Compound, Space group, System, Theory, Remark, Result
Hf0.5Zr0.5O2 with the monoclinic P21/c structure and dual cation substitution by La (6.25%) and Ta (6.25%), -, "epitaxially strained to the (001) plane of the polar phase at -2% biaxial strain, in its own lowest-energy orientation, single Hf14Zr14La2Ta2O64 SQS", r²SCAN, not checked against measurements, energy relative to the polar Pca21 film -26.7 meV per formula unit
Ti5Si3, P63/mcm, "Sb migration by the vacancy mechanism, starting from Sb on Ti's site and a vacancy of Ti, whose lowest pair has Sb moved to Si's site, rich limits set by the pure elements or spontaneous vacancies, ignoring other compounds", optB86b-vdW on r2SCAN geometries, the same calculation in r2SCAN missed its lab check; an upper bound; diffusion in real samples may be far faster, activation energy of diffusion with equilibrium vacancies (Ti-rich) 4.73 eV; activation energy of diffusion with equilibrium vacancies (Si-rich) 3.49 eV